Calculated properties

- Na2HI [P4/mmm]: PBEsol cell volume per atom 27 A^3/atom
- Ag1 Rh2 Ru1 [P3m1]: r²SCAN bulk elastic modulus 218 GPa